DFT results

ωB97M-V without VV10//ωB97X-D3(BJ) gives gaseous AsO2I (name: iododioxoarsenic) a dipole moment of 3.38 D.
PBE0-D3(BJ) predicts that gaseous [Ga(vinyl)Cl2]2 has a dipole moment of 0.00 D, a highest occupied molecular orbital eigenvalue, ε$_{HOMO}$ of -8.51 eV, a calculated E$_{LUMO}$ − E$_{HOMO}$ of 7.14 eV, a zero-point vibrational energy of 237.3 kJ/mol, a S°(298 K) of 540 J/(mol K) and a harmonic frequency of the strongest IR band of 298 cm-1.
scalar-relativistic r²SCAN predicts that the O–Sr pair (neutral atoms, isolated) (lowest electronic state found, positive if the Sr end is positive) has a μ(R = 1 Å) of 1.14 D, a μ(R = 1.1 Å) of 1.27 D, a μ(R = 1.2 Å) of 1.57 D, a μ(R = 1.3 Å) of 2.20 D, a μ(R = 1.4 Å) of 3.22 D and a μ(R = 1.5 Å) of 4.44 D.
ωB97M-V without VV10//ωB97X-D3(BJ) predicts that gaseous Ni(CO)(CNMe) (name: carbonyl(methyl isocyanide)nickel) has a dipole moment of 6.49 D.
scalar-relativistic r²SCAN gives the B–Sb pair (neutral atoms, isolated) (lowest electronic state found, positive if the Sb end is positive) a μ(R = 0.125 Å) of 1.42 D, a μ(R = 0.15 Å) of -0.50 D, a μ(R = 0.2 Å) of -0.27 D, a μ(R = 0.25 Å) of -0.16 D, a μ(R = 0.3 Å) of -0.33 D and a μ(R = 0.35 Å) of -0.85 D.
PBE0-D3(BJ) predicts that gaseous MoO2Cl2(NHMe2) has a dipole moment of 5.71 D, a highest occupied molecular orbital eigenvalue, ε$_{HOMO}$ of -8.59 eV, a calculated E$_{LUMO}$ − E$_{HOMO}$ of 5.35 eV, a zero-point vibrational energy of 278.5 kJ/mol, a S°(298 K) of 437 J/(mol K) and a harmonic frequency of the strongest IR band of 1002 cm-1.
ωB97M-V without VV10//ωB97X-D3(BJ) gives gaseous IrCp(PH3) (name: (cyclopentadienyl)(phosphine)iridium) a dipole moment of 1.40 D.
scalar-relativistic r²SCAN gives the Ba–La pair (neutral atoms, isolated) (lowest electronic state found, positive if the La end is positive) a μ(R = 1.4 Å) of -0.03 D, a μ(R = 1.5 Å) of 0.14 D, a μ(R = 1.6 Å) of 0.35 D, a μ(R = 1.8 Å) of 0.38 D, a μ(R = 2 Å) of -0.04 D and a μ(R = 2.2 Å) of -0.60 D.
PBE0-D3(BJ) gives gaseous cyclo[C(CH(CH3)2)CH2CH2CH(CH3)CH2CH] an electric dipole moment of 0.20 D, an orbital energy of the HOMO, ε$_{HOMO}$ of -6.56 eV, a calculated frontier orbital energy gap of 6.39 eV, a ZPE of 679.7 kJ/mol and a S°(298 K) of 424 J/(mol K).
ωB97M-V without VV10//ωB97X-D3(BJ) gives gaseous AlMe2(dmae) (name: (2-dimethylaminoethoxo)dimethylaluminium) a dipole moment of 5.08 D.
ωB97M-V without VV10//ωB97X-D3(BJ) predicts that gaseous Ni(CO)3(PMe3) (name: tricarbonyl(trimethylphosphine)nickel) has a dipole moment of 4.11 D.
PBE0-D3(BJ) gives gaseous Te(OiPr)2 a dipole moment of 0.17 D, a highest occupied molecular orbital eigenvalue, ε$_{HOMO}$ of -5.97 eV, a calculated E$_{LUMO}$ − E$_{HOMO}$ of 4.70 eV, a zero-point vibrational energy of 514.9 kJ/mol, a S°(298 K) of 461 J/(mol K) and a harmonic frequency of the strongest IR band of 1140 cm-1.